{"compound": "LaCu2GeSi", "space_group": "I4mm", "system": "Bi substituting for Si, 1 in 5", "method": "DFT-LDA", "density of states N(E) averaged over approximately EF ± 0.4 eV [states/eV per atom]": 0.248}
{"compound": "PdHfGe", "space_group": "P63mc", "system": "In on the Ge site, 1 of 12 replaced", "method": "BEEF-vdW", "density of states N(E) averaged over approximately EF ± 0.4 eV [states/eV per atom]": 0.286}
{"compound": "RuNi4Si10", "space_group": "C2/m", "system": "Co substituting for Ni (site 2 of 2), 1 in 12", "method": "DFT (PBEsol)", "density of states N(E) averaged over approximately EF ± 0.4 eV [states/eV per atom]": 0.262}
{"compound": "Al3Cu4", "space_group": "R3m", "system": "Zn on the Al site (site 3 of 3), x_Zn = 4.76%", "method": "r2SCAN meta-GGA", "density of states N(E) averaged over approximately EF ± 0.4 eV [states/eV per atom]": 0.278}
{"compound": "Ba2ZnGa4Ge3", "space_group": "P-4m2", "method": "MS-PBEl", "density of states N(E) averaged over approximately EF ± 0.4 eV [states/eV per atom]": 0.301}
{"compound": "NiPt3Se8", "space_group": "R-3m", "system": "Cl on the Se site (next to 3 Pt), 1 of 32 replaced", "method": "rVV10", "density of states N(E) averaged over approximately EF ± 0.4 eV [states/eV per atom]": 0.341}
{"compound": "HfPtAl", "space_group": "P-62c", "system": "neutral Al vacancy, 36-atom cell", "method": "HSE06 hybrid DFT", "density of states N(E) averaged over approximately EF ± 0.4 eV [states/eV per atom]": 0.355}
{"compound": "V2Ta3N5", "space_group": "P-6m2", "system": "O on the N site (site 1 of 3), 1 of 20 replaced", "method": "AM05+U", "density of states N(E) averaged over approximately EF ± 0.4 eV [states/eV per atom]": 0.139}
{"compound": "copper(II) oxide (CuO)", "space_group": "P42/mmc", "method": "TM", "density of states N(E) averaged over approximately EF ± 0.4 eV [states/eV per atom]": 0.572}
{"compound": "ordered Ga0.5Al1.5NSb", "space_group": "Cmm2", "system": "Ge on the Sb site, 1 of 8 replaced", "method": "DFT (PBEsol)", "density of states N(E) averaged over approximately EF ± 0.4 eV [states/eV per atom]": 0.257}
{"compound": "InSc3C", "space_group": "R-3m", "system": "Al on the In site, 1 of 7 replaced", "method": "HSE06 hybrid DFT", "remark": "doubtful: the average over energy may be far from the value at the Fermi level itself, and can even change the other way", "density of states N(E) averaged over approximately EF ± 0.4 eV [states/eV per atom]": 0.120}
{"compound": "Pd7ScSr2P3", "space_group": "I-4m2", "system": "Ba on the Sr site, 1 of 4 replaced", "method": "HSE06 hybrid DFT", "density of states N(E) averaged over approximately EF ± 0.4 eV [states/eV per atom]": 0.333}
{"compound": "Mo2WZrS8", "space_group": "P-6m2", "system": "neutral missing S atom (site 4 of 4), 36-atom simulation cell", "method": "HISS+SOC", "density of states N(E) averaged over approximately EF ± 0.4 eV [states/eV per atom]": 0.124}
{"compound": "SrCu2O3", "space_group": "Cmmm", "system": "Li substituting for Cu, 1 in 12", "method": "r2SCAN meta-GGA", "density of states N(E) averaged over approximately EF ± 0.4 eV [states/eV per atom]": 0.288}
{"compound": "MgTiIrRh", "space_group": "F-43m", "system": "neutral Mg-on-Ir antisite, 32-atom cell", "method": "HSE06 hybrid DFT", "density of states N(E) averaged over approximately EF ± 0.4 eV [states/eV per atom]": 0.207}
{"compound": "CoPdGe4", "space_group": "R-3m", "system": "Ru substituting for Co, 1 in 4", "method": "r²SCAN+rVV10", "density of states N(E) averaged over approximately EF ± 0.4 eV [states/eV per atom]": 0.336}
{"compound": "RuIrCu2Al8", "space_group": "P422", "system": "neutral Ir vacancy, 48-atom cell", "method": "rev-vdW-DF2", "density of states N(E) averaged over approximately EF ± 0.4 eV [states/eV per atom]": 0.422}
{"compound": "Sn2CuZnO6", "space_group": "R3", "method": "DFT-LDA", "density of states N(E) averaged over approximately EF ± 0.4 eV [states/eV per atom]": 0.302, "degree of spin polarisation around EF [%]": -69.69, "largest local magnetic moment (spin contribution) [μ_B]": 0.588}
{"compound": "ordered LaIr2Ge0.5Si1.5", "space_group": "P-4m2", "system": "neutral interstitial Ir, 30-atom simulation cell", "method": "r2SCAN meta-GGA", "density of states N(E) averaged over approximately EF ± 0.4 eV [states/eV per atom]": 0.402}
{"compound": "NiSb2", "space_group": "Pa-3", "method": "HSE12s", "density of states N(E) averaged over approximately EF ± 0.4 eV [states/eV per atom]": 0.270}
{"compound": "ordered LaIn0.2Al0.8", "space_group": "P4/mmm", "system": "Tl on the Al site (site 2 of 2), 1 of 16 replaced", "method": "DFT (PBEsol)", "density of states N(E) averaged over approximately EF ± 0.4 eV [states/eV per atom]": 0.614}
{"compound": "MnZnAsO", "space_group": "P4/nmm", "method": "r²SCAN+rVV10", "remark": "doubtful", "density of states N(E) averaged over approximately EF ± 0.4 eV [states/eV per atom]": 0.326}
{"compound": "Sr3Zn8Ga3", "space_group": "P-1", "system": "neutral Sr vacancy (next to 4 Ga and 12 Zn), 28-atom cell", "method": "optB88-vdW", "density of states N(E) averaged over approximately EF ± 0.4 eV [states/eV per atom]": 0.382}
{"compound": "B2 InPd", "system": "Bi on the Pd site, 1 of 16 replaced", "method": "r2SCAN meta-GGA", "density of states N(E) averaged over approximately EF ± 0.4 eV [states/eV per atom]": 0.319}
{"compound": "GaPdSr", "space_group": "P-62m", "method": "r2SCAN meta-GGA", "density of states N(E) averaged over approximately EF ± 0.4 eV [states/eV per atom]": 0.491}
{"compound": "Si7C5", "space_group": "Pm", "system": "neutral Li interstitial, 24-atom cell", "method": "GFN1-xTB (tight binding)", "density of states N(E) averaged over approximately EF ± 0.4 eV [states/eV per atom]": 0.150}
{"compound": "SnCoMn2", "space_group": "F-43m", "method": "HSE06 hybrid DFT", "density of states N(E) averaged over approximately EF ± 0.4 eV [states/eV per atom]": 0.138, "degree of spin polarisation around EF [%]": 85.49, "largest local magnetic moment (spin contribution) [μ_B]": 3.917}
{"compound": "ordered Hf1.5Zr0.5Co", "space_group": "Pmc21", "system": "Au on the Co site (next to 5 Hf and 2 Zr), 1 of 8 replaced", "method": "DFT (PBEsol)", "density of states N(E) averaged over approximately EF ± 0.4 eV [states/eV per atom]": 0.757}
{"compound": "AlTi2N MAX phase", "system": "Na on the Ti site, 1 of 16 replaced", "method": "OFR2", "density of states N(E) averaged over approximately EF ± 0.4 eV [states/eV per atom]": 0.433}
{"compound": "PuAs", "space_group": "Fm-3m", "method": "HSE06 hybrid DFT", "density of states N(E) averaged over approximately EF ± 0.4 eV [states/eV per atom]": 1.161, "degree of spin polarisation around EF [%]": 97.87, "largest local magnetic moment (spin contribution) [μ_B]": 4.792, "experimental value": "ordered moment 0.58 μB (for Pu)"}
{"compound": "Nb2MnTi7Hf2N12", "space_group": "I4mm", "system": "intermediate defect pair", "method": "DFT (PBEsol)", "density of states N(E) averaged over approximately EF ± 0.4 eV [states/eV per atom]": 0.426, "degree of spin polarisation around EF [%]": -1.59, "total spin magnetic moment of the cell [μ_B]": 6.128, "largest local magnetic moment (spin contribution) [μ_B]": 2.937, "pair interaction energy (negative = attractive) [eV]": -0.505}
{"compound": "Ag4CoFeSc6", "space_group": "Amm2", "method": "HSE06 hybrid DFT", "density of states N(E) averaged over approximately EF ± 0.4 eV [states/eV per atom]": 0.541, "ΔE_mix vs. Cmmm Sc3CoAg2 and Cmmm Sc3FeAg2 [meV atom⁻¹]": -0.016}